Calculated properties

[r²SCAN with half a core hole] amorphous mixed oxide of indium, gallium and zinc in the atomic proportions 10:1:1, O atom (neighbours In at 2.08 Å (which has 5 O), In at 2.09 Å (5 O), In at 2.19 Å (5 O), In at 2.39 Å (6 O)), defect-free, quenched sample 5, 1 eV broadening, energy scale calibrated to ZnO's measured peak (remark: not checked against measurements; a learned potential made the glass): peak cross-section of the O K-edge absorption (1st of 3 peaks) = 1.21 Mb, peak cross-section of the O K-edge absorption (2nd of 3 peaks) = 1.02 Mb, peak cross-section of the O K-edge absorption (3rd of 3 peaks) = 0.51 Mb